First-principles data

Calculations on CuNaSe<sub>3</sub>U (space group Cmcm) with r2SCAN yield a conduction-band effective mass along c of 1.2 m₀, an electron m* (∥ a) of 4.3 m₀ and an electron effective mass along b of 16 m₀.
With r2SCAN+rVV10, we obtain for CeBr3 (space group Cmcm) an electron m* (∥ a) of 32 m₀.